Simulation summary

| Compound | Space group | Case | experimental value | Functional | Ionization potential [eV] |
|---|---|---|---|---|---|
| GaNa₂KO₃ (110) | Pnma, #62 | - | - | r2SCAN | 4.12 |
| 3R-copper aluminum oxide (011̄2) | - | - | - | r2SCAN | 4.76 |
| CuHgInTe3 | Cc | (010) surface | - | r2SCAN+rVV10 | 4.75 |
| GaInTe₃ (010) | Cc, #9 | - | - | r2SCAN | 5.21 |
| Tl6WO12 | R-3 | (0001) surface | - | r2SCAN+rVV10 | 7.06 |
| CaGa2O4 | P21 | (10-1) surface | - | r2SCAN+rVV10 | 6.78 |
| ScBiSe₃ (001) | Pnma, #62 | - | - | r2SCAN+rVV10 | 5.70 |
| Mg2TaN3 | Cmc21 | (100) surface | - | r2SCAN | 4.90 |
| RbReO4 | I41/a | (001) surface | - | r2SCAN | 7.83 |
| Y₇LaO₁₂ (011) | C2/c, #15 | - | - | r2SCAN | 5.51 |
| CaMg2As2 | P-3m1 | (10-11) surface | - | r2SCAN | 3.99 |
| Ga2SiS | I-42d | (110) surface | - | r2SCAN | 5.33 |
| Li₂SiSe₃ (100) | Cmc2₁, #36 | - | - | r2SCAN+D4 | 5.88 |
| Al₃YN₄ (010) | Cm, #8 | - | - | r2SCAN | 4.21 |
| UMg₂BaN₄ (010) | Fmm2, #42 | - | - | r2SCAN | 3.42 |
| Cu₂BaO₂ (100) | I4₁/amd, #141 | - | - | r2SCAN+rVV10 | 3.46 |
| tetragonal scheelite bismuth vanadate (001) | - | - | - | r2SCAN+rVV10 | 7.46 |
| BiGeTe₃ (0001) | P3̄1m, #162 | - | - | r2SCAN+rVV10 | 5.25 |
| SnKO₂ (010) | P1̄, #2 | - | - | r2SCAN+rVV10 | 3.60 |
| Zn₄CaSe₅ (112̄0) | P3m1, #156 | - | - | r2SCAN | 5.57 |
| Cd₂CaAs₂ (101̄1) | P3̄m1, #164 | - | - | r2SCAN | 4.12 |
| 8H-zinc sulfide (112̄0) | - | - | ZnS (phase not stated): ionisation energy 7.5 eV (photothreshold) | r2SCAN | 6.36 |